Simulation summary

We ran r2SCAN on BaSrSn2N4 (space group I-4) (+0.5% uniaxial strain along [110]) and found that its lowest optical phonon at the zone centre (negative if imaginary) is 105.0 cm⁻¹, its mean electronic relative permittivity is 6.064 and its long-wavelength refractive index (mean over directions) is 2.463.

When CsCuC<sub>2</sub> (space group P4/mmm, #123) is calculated with r2SCAN, the volume is 28.2 Å³ per atom.

When CaBiAsO<sub>6</sub> (space group P312, #149) (biaxial ε<sub>∥</sub> = -1%, (11-20) plane) is calculated with MACE-MPA-0+D3(BJ) (machine-learned potential), the volume is 13.1 Å³ per atom.

When W<sub>4</sub>Ag (space group I4/m, #87) is calculated with PBEsol, the lowest optical phonon at the zone centre (negative if imaginary) is 121.9 cm⁻¹, the resistivity from phonons at 300 K (in the basal plane) is 40.09 μΩ cm, the resistivity from phonons at 300 K (along c) is 26.03 μΩ cm, the electron-phonon coupling constant λ is 0.691 and the electrons' mean free path at 300 K is 3.440 nm.

When La<sub>2</sub>ZnNiO<sub>6</sub> (space group R-3, #148) is calculated with evGW@r2SCAN, the theoretical band gap is 2.98 eV.

When ScNbO<sub>4</sub> (space group Pnc2, #30) is calculated with r2SCAN, the formation energy is -3.35 eV per atom.

When SrAgPO4 (space group Cmcm) is calculated with HSE06, the theoretical band gap is 3.74 eV.

When K<sub>4</sub>Li<sub>4</sub>TeSe<sub>3</sub> (space group Pm, #6) is calculated with optPBE-vdW, the volume is 25.8 Å³ per atom.